r2SCAN+rVV10 run on bilayer of GaSe-type Ga2SSe (S-Ga-Ga-Se from the bottom) on GaSe-type Ga2SSe (Se-Ga-Ga-S from the bottom) midway between AbbA BaaB and AbbA CbbC stacking, sites lettered from the bottom, anions in capitals (remark: not checked against measurements) finished: energy vs. the AbbA BaaB stacking = 15.57 meV per unit cell, interlayer separation measured between the facing planes of atoms = 3.281 angstrom